## bare monoclinic HfO2(-111), Cl atom (bonded to Cl) of intact adsorbed Cl2, coverage 0.76 per nm²
PBEsol ΔSCF on r2SCAN+rVV10 geometries results
remark: its lab check passed, but had no case like this; at best metastable, as a reacted form is lower; less sure, as electrons probably drifted into a level that the hole pulls down
E_B(Cl 2p3/2) (adsorbate-free surface E_vac = 0, calibrated to one experimental line): 205.17 eV